At the r²SCAN level, Cu2AgSbS4 [I-42m] shows a cell parameter a of 5.578 Å and a cell length c of 10.71 Å. According to HSE06, the Se_S defect (3-fold site) in SnGe4S2Te3 [Cm] (1/6 substitution) (remark: doubtful: the cells may differ in a second way, such as a distortion that only some of them made, so their differences needn't come from the stated change) has a cell parameter a of 7.648 Å, a lattice parameter b of 4.198 Å, a cell length c of 16.78 Å and a relative change in mean atomic volume of 3.615 %. At the r²SCAN level, InGeI3 [Cmcm] shows a cell parameter a of 4.391 Å, a lattice parameter b of 14.84 Å and a cell length c of 11.38 Å. According to r²SCAN, Cd substituting for Sn in ZrIrSn [P-62c] (1 in 12) has a cell parameter a of 7.369 Å, a cell length c of 7.339 Å, an average distance from the dopant site to its 4 nearest neighbors of 2.773 Å and a relative change in mean atomic volume of -0.199 %. According to HSE06, Cd3S2Te [Imm2] has a cell parameter a of 4.320 Å, a lattice parameter b of 12.97 Å, a cell length c of 6.088 Å, a mass per unit volume of 5.149 g/cc, a nearest-neighbor distance averaged over all atoms of 2.595 Å and a minimum atomic pair distance r_min of 2.553 Å. According to r²SCAN, the Sc_La defect in Al2LaBaO6 [Fm-3m] (1/4 substitution) has a cell parameter a of 7.689 Å and a relative change in mean atomic volume of -0.211 %. According to r²SCAN+D3(BJ), As substituting for O in montroydite (HgO) [Pnma] (1 in 16) has a cell parameter a of 6.726 Å, a lattice parameter b of 5.527 Å, a cell length c of 3.635 Å, an average distance from the dopant site to its 2 nearest neighbors of 2.423 Å and a relative change in mean atomic volume of 3.960 %. According to r²SCAN, FeF3 [I41/amd] has a cell parameter a of 7.315 Å and a cell length c of 10.33 Å.